Computed values

An In atom (neighbours O at 2.09, 2.19, 2.26 and 2.30 Å; nearest metal Zn at 2.90 Å; 1.79 Å from the defect) with the most spin in its sphere at an O vacancy holding one H (charge 0; as H on metal; the missing O was bonded to 2 In and 2 Zn; nearest metals In at 1.8 Å, In at 2.0 Å, In at 2.5 Å, Zn at 2.5 Å and Zn at 2.8 Å) in amorphous phase of In-Ga-Zn-O with 5:1:6 cation stoichiometry was studied in LAK on r2SCAN geometries (remark: a learned potential made the glass; it may ionize in a larger cell; this form is never the stable one in HSE06), where its s-projected atomic spin population (PAW sphere) equals 0.089 electrons, its p-orbital spin population in the atom's PAW sphere equals 0.064 electrons and its spin-up minus spin-down d occupation in the atom's PAW sphere equals 0.008 electrons.
cyclo[CH(SiCl₃)CHCHCHCH]* to cyclo[CH(SiCl₂)CHCHCHCH]* + Cl* over Ru/Si-terminated CsCl-type RuSi(110) was studied in rev-vdW-DF2 (remark: DFT didn't follow the whole path), where its Cl-Si bond length in the transition state (breaking bond) equals 2.23 Å, its absolute value of the transition-state imaginary frequency, frozen slab equals 115 1/cm, its net Bader charge of the adsorbate at the transition state equals -0.36 e and its ZPE correction to the forward barrier equals -0.10 eV.